DFT results

| Compound | Case | Functional | Remark | Fermi contact term of the ¹¹⁹Sn hyperfine interaction [MHz] | Axial hyperfine parameter b(¹¹⁹Sn) in A∥ = a + 2b [MHz] |
|---|---|---|---|---|---|
| tetragonal rutile SnO2 | substitutional magnesium impurity at the tin site, charge -1, spin 1/2, about Cs symmetry, nucleus: Sn with 6 O at 2.02 to 2.09 Å, 4.78 Å from the atom with the most spin, mean of 2 alike | HSE06 hybrid DFT | the isotropic part lacks core polarization | 15.8 | -1.16 |